First-principles data

At the rVV10 level, a two-dimensional structure of CoI3 in R-3, No. 148 (2-layer) shows a computed bandgap energy of 0.74 eV.
At the HSEsol level, the (10-10) face of Ga3NiY3Si2 in P-62m, No. 189 (11.8 Å thick) shows a computed bandgap energy of 0.00 eV.
At the GW (G0W0@r²SCAN) level, the (001) face of rock-salt KBr (19.7 Å thick) (remark: doubtful) shows a computed bandgap energy of 7.39 eV. As measured, bulk KBr (Fm-3m) has a band gap of 7.4 eV.
At the SCAN+rVV10 level, the (11-20) face of CdPb3S2Se2 in R-3m, No. 166 (10.4 Å thick) shows a computed bandgap energy of 0.80 eV.
According to PBEsol+DMFT, Co2Fe2Mn in C2/m, No. 12 has a computed bandgap energy of 0.00 eV.
According to DFT-r2SCAN, the (11-20) face of In5Sr in P6/mmm, No. 191 (10.3 Å thick) has a computed bandgap energy of 0.00 eV.
According to DFT (LDA), InAuSb in P3m1, No. 156 has a computed bandgap energy of 0.00 eV.
According to BLYP, the (10-10) face of Rh3MgCa2 in P6_3/mmc, No. 194 (4.7 Å thick) has a computed bandgap energy of 0.00 eV.